Calculated properties

BeAlAsTe (P3m1) / r²SCAN / shear modulus 42 GPa / Young's modulus 104 GPa
ZnSnO2 (Pca21) / r2SCAN+rVV10 / shear modulus 18 GPa / Young's modulus 47 GPa
La2BeSiO6 (Fm-3m) / r²SCAN / shear modulus 105 GPa / Young's modulus 270 GPa
Pt6AsS11 (P2/m) / r²SCAN / shear modulus 36 GPa / Young's modulus 91 GPa
Ba2FeSbO6 (Fm-3m) / r2SCAN+U / shear modulus 93 GPa / Young's modulus 233 GPa
PtBe4Al (P-6m2) / r²SCAN / shear modulus 84 GPa / Young's modulus 213 GPa
ZnAl5 (P63/mmc) / r²SCAN / shear modulus 44 GPa / Young's modulus 115 GPa
Sc20Zr7N26 (R-3m) / r²SCAN / shear modulus 166 GPa / Young's modulus 396 GPa